According to rev-vdW-DF2, hcp In in P63/mmc has a density of states within about 0.2 eV of the Fermi level of 0.469 states/eV per atom and a mean Fermi velocity of 12.80 10⁵ m/s. According to SevenNet-0 (machine-learned potential), the lanthanum copper indium oxide LaCu₂InO₄ in C2/m (-1% biaxial strain in the (001) plane) has a volume of 16.2 Å³ per atom. At the MACE-MPA-0 (machine-learned potential) level, the scandium aluminum nitride Sc₅AlN₆ in C2/m shows a bulk modulus of 209 GPa. At the DFT (PBE) level, the barium zirconium tin oxide Ba₂ZrSnO₆ in Fm3̄m shows a formation energy of -2.76 eV per atom. According to r2SCAN meta-GGA, ordered Hg₀.₂₅Zn₀.₇₅Se₀.₂₅Te₀.₇₅ in P3m1 (at 3 GPa) has a volume of 27.2 Å³ per atom. At the DFT (PBE) level, Co₃GePtSi₃ in Pm (-1.2% biaxial strain in the (001) plane) shows a volume of 12.8 Å³ per atom. According to PBE+D3(BJ), tetradymite-type Sb₂SeTe₂ (+1.6% biaxial strain in the (0001) plane, other dimensions held) has a mean distance to the nearest neighbour of 3.006 Å, a shortest distance from Se to its first shell of neighbours of 3.016 Å and a longest distance from Se to its first shell of neighbours of 3.016 Å. According to DFT (PBE), a 2D form of Ge₂S₂Se₃SnTe (remark: doubtful) has a work function of 5.55 eV. According to DFT (PBEsol), ordered AlAs₀.₅Sb₀.₅ in P4̄m2 has a bulk modulus of 62 GPa. According to PBE+D3(BJ), HfSSe in P3m1 (-1% biaxial strain in the (0001) plane) (remark: without LO-TO splitting) has a highest zone-center phonon of 310 cm⁻¹. According to DFT (PBE), intermetallic NiAl₂ in C2/m has a density of states within about 0.2 eV of the Fermi level of 0.341 states/eV per atom. According to PBE+D3(BJ), AgIO₄ in I4̄2m (-1% biaxial strain in the (001) plane) (remark: without LO-TO splitting) has a highest zone-center phonon of 761 cm⁻¹.